Computed values

trigonal SnRh₃Sc₂ (space group P3̄m1) by DFT (r2SCAN) => 3d-projected electron count per Sc site in the occupied bands 1.8, occupied Sc 3d band center relative to the Fermi level -2.85 eV, 4d-projected electron count per Rh site in the occupied bands 8.5, occupied Rh 4d band center relative to the Fermi level -2.97 eV, 5s-projected electron count per Sn site in the occupied bands 1.3, occupied Sn 5s band center relative to the Fermi level -8.82 eV
tetragonal RuCu₂EuSr₂O₈ (space group P4/mmm) by r2SCAN+U => 5d-projected electron count per Eu site in the occupied bands 1.2, DOS-weighted average of E − E_VBM over occupied Eu 5d states -3.39 eV, 4f-projected electron count per Eu site in the occupied bands 6.3, DOS-weighted average of E − E_VBM over occupied Eu 4f states -1.11 eV, 3d-projected electron count per Cu site in the occupied bands 9.2, DOS-weighted average of E − E_VBM over occupied Cu 3d states -3.75 eV